## niobium (Nb) (Im-3m), free-standing [111] NW (diameter 1.73 nm), 37-atom repeat unit, competing spin configuration, largest atomic moment 0.24 μB, sum of moments 0.18 μB
r2SCAN results
remark: magnetic here, unlike the bulk, perhaps spuriously; functionals differ widely on its moments; its moments gain little, and may vanish with more k-points
relative energy per cell of 37 atoms (reference spin state: largest moment 0.14 μB, sum of moments 0.02 μB): -0.001 eV